Calculated properties

With DFT (r2SCAN), we obtain for Sr3Pt3Ga8 [C2/m] a CIE 1976 lightness of 82, a CIELAB a* of -2, a CIELAB b* of 5 and a CIELAB chroma of 5.